DFT results

With DFT-r2SCAN, we obtain for Pd8Pt2Ge (space group C2/m) an average net Bader charge per Pd atom of -0.02 e, an average net Bader charge per Pt atom of -0.19 e and an average net Bader charge per Ge atom of 0.53 e. Calculations on La₆Pd₁₃Cd₄ (space group Im-3m, cubic) with DFT-r2SCAN yield an average net Bader charge per La atom of 1.49 e, an average net Bader charge per Pd atom of -0.70 e and an average net Bader charge per Cd atom of 0.04 e. Calculations on SrPb₂MnCl₈ (space group P2/m, monoclinic) with r²SCAN+U+rVV10 yield an average net Bader charge per Sr atom of 1.64 e, an average net Bader charge per Pb atom of 1.35 e, an average net Bader charge per Mn atom of 1.48 e and an average net Bader charge per Cl atom of -0.73 e. With r²SCAN+rVV10, we obtain for AuScTe₂ (space group Amm2, orthorhombic) an average net Bader charge per Au atom of -0.46 e, an average net Bader charge per Sc atom of 1.66 e and an average net Bader charge per Te atom of -0.60 e.